DFT results

r²SCAN run on BaGeZn (space group #194) finished: density = 5.52 g cm⁻³, energy relative to competing phases = -52 meV atom⁻¹, E_coh = 3.06 eV per atom, total DOS at the Fermi energy = 0.17 per eV per atom
a fit to the RPA's screening (on r²SCAN's bands) run on Ca3Ga2S6 (space group R-3m) finished: screening wave vector = 1.26 Å⁻¹